## Cr$_5$Fe$_3$ (space group Cmmm)
MACE-MPA-0 (machine-learned potential) results
volume per atom: 11.6 Å³ per atom